We ran r2SCAN meta-GGA on a neutral rhodium-on-antimony antisite (site 3 of 3) in lanthanum rhodium gold antimonide La<sub>2</sub>Rh<sub>3</sub>AuSb<sub>4</sub> in P-4m2 (cell size N<sub>atoms</sub> = 30) and found that its mean outward shift of the defect site's first shell of neighbours is -0.160 Å and its largest shift of a host atom is 0.245 Å.

We ran DFT (PBEsol) on a neutral tellurium monovacancy (6-fold site) in a sheet of scandium telluride ScTe<sub>3</sub> (32-atom cell, Sc-rich growth conditions) (remark: doubtful) and found that its formation energy is -0.68 eV.

When a (100) slab of Zr<sub>2</sub>Sn intermetallic in P4/nmm (film 8.1 angstroms in thickness) is calculated with r2SCAN+rVV10, the work function is 3.85 eV.

We ran r2SCAN+rVV10 on a neutral Te vacancy (site 2 of 3) in a sheet of Sb4SeTe5 (20-atom cell) (remark: doubtful) and found that its ionization potential is 4.71 eV.

We ran rev-vdW-DF2 on an indium dopant on an iridium site (8-fold site) in Al2 Fe1 Ir2 Pd1 Ti2 in P-4m2 (1 out of 8) and found that its density of states within about 0.4 eV of the Fermi level is 0.549 states/eV per atom, its spin polarisation near the Fermi level is 27.57 %, its net spin moment of the cell is 2.753 μB and its largest spin moment on one atom is 1.018 μB.

When a (010) slab of TiRh<sub>2</sub> intermetallic in Cmmm (film 11.8 angstroms in thickness) is calculated with HISS+SOC (remark: doubtful: it includes the strain energy of another functional's geometry), the surface energy is 2.74 J/m2.

When MnPt<sub>2</sub>Al<sub>4</sub> intermetallic in R-3m is calculated with MACE-MPA-0 (machine-learned potential), the shear modulus (Hill average) is 66.50 GPa, the Young's modulus (Hill average) is 171.8 GPa, the elastic constant C11 is 235.8 GPa, the elastic constant C12 is 100.1 GPa, the elastic constant C13 is 77.50 GPa and the elastic constant C33 is 256.2 GPa.

When τ-MnAl in P4/mmm is calculated with HSE06 hybrid DFT, the density of states within about 0.4 eV of the Fermi level is 0.394 states/eV per atom, the spin polarisation near the Fermi level is -40.19 % and the largest spin moment on one atom is 3.924 μB. When MnAl (τ, P4/mmm) is measured, the ordered moment is 1.94 μB (for Mn).

We ran SevenNet-0 (machine-learned potential) on an indium dopant on a silicon site in hafnium silicide Hf<sub>3</sub>Si<sub>2</sub> in P4/mbm (1 out of 12) and found that its substitution energy is 2.19 eV.

We ran LDA+U+SOC on Cu1 Gd1 O1 Se1 (100) in P4/nmm (film 3.9 angstroms in thickness) and found that its largest spin moment on one atom is 6.819 μB and its largest orbital moment on one atom, in size is 0.013 μB.

When N substituting for O (site 2 of 4) in InCuGa2O4 in P-1 (1 in 16) is calculated with HSE06 hybrid DFT, the substitution energy is 3.80 eV.

When Se substituting for F in KBrF4 in I4/mcm (1 in 16) is calculated with r2SCAN meta-GGA, the net spin moment of the cell is 1 μB and the largest spin moment on one atom is 0.512 μB.

When Au3Ag3Ga in P63/m is calculated with MS-B86bl (remark: doubtful: it includes the strain energy of another functional's geometry), the formation energy is -0.07 eV/atom.

When a thin film exposing the (10-11) face of Zn<sub>4</sub>Al intermetallic (thickness ≈ 10 Å, indexed as {733} in the underlying cubic cell, Ag substituted for the outermost Zn) is calculated with HSE06 hybrid DFT, the theoretical band gap is 0.00 eV.

When the (100) surface of InAlS2 in I4/mcm (7.8 Å film) is calculated with SCAN+rVV10, the density of states within about 0.2 eV of the Fermi level is 0.087 states/eV per atom.

We ran PBEsol+SOC on the neptunium arsenide NpAs<sub>2</sub> in P4/nmm and found that its magnetic moment is 0.78 μB/atom.